First-principles data

Task: estimate the r²SCAN on HSE06 geometries result for a nearest-neighbor Hᵢ–O_C pair in 4H-SiC (4H polytype, charge 0, spin 1/2, on the quasi-cubic site of C, about C1 symmetry, nucleus: C with 4 Si at 1.88 to 1.89 Å, 4.66 Å from the atom with the most spin) (remark: this charge is never the stable one).
Answer: net spin on the atom (in its Voronoi cell) 0.015 electrons

Task: estimate the HSE06 result for Ruᵢ in diamond cubic Si (space group #227) (charge 0, spin 1, about Td symmetry, nucleus: Ru with 10 Si at 2.43 to 2.74 Å, part of the defect and with the most spin).
Answer: net spin on the atom (in its Voronoi cell) 1.142 electrons, net s spin on the atom (in its PAW sphere) 0.004 electrons and net d spin on the atom (in its PAW sphere) 1.077 electrons

Q: What does DD-PBE0 on HSE06 geometries give for a nearest-neighbor Hᵢ–V_O pair in monoclinic HfO₂ (space group #14) (charge -2, spin 1/2, on the O site with 4 Hf at a mean 2.20 Å, about C1 symmetry, nucleus: Hf with 7 O at 2.05 to 2.33 Å and 1 H at 2.49 Å, 5.67 Å from the atom with the most spin)?
A: The net spin on the atom (in its Voronoi cell) is 0.001 electrons.

Task: estimate the HSE06 result for Si_N in beta-Si₃N₄ (charge 0, spin 1/2, on the N site with 3 Si at a mean 1.73 Å, about C3h symmetry, nucleus: Si with 3 N at 1.72 to 1.73 Å and 1 Si at 2.12 Å, 2.12 Å from the atom with the most spin, mean of 3 alike) (remark: this charge is never the stable one).
Answer: net spin on the atom (in its Voronoi cell) 0.027 electrons, net s spin on the atom (in its PAW sphere) -0.004 electrons, net p spin on the atom (in its PAW sphere) -0.005 electrons and net d spin on the atom (in its PAW sphere) 0.009 electrons

Q: What does r²SCAN on HSE06 geometries give for a nearest-neighbor Ge_Si–C_Si pair in alpha-quartz SiO₂ (charge -1, spin 1/2, about C1 symmetry, nucleus: C with 4 O at 1.32 to 1.42 Å, part of the defect, 2.9 Å from the atom with the most spin) (remark: this charge is never the stable one)?
A: The net spin on the atom (in its Voronoi cell) is 0.004 electrons.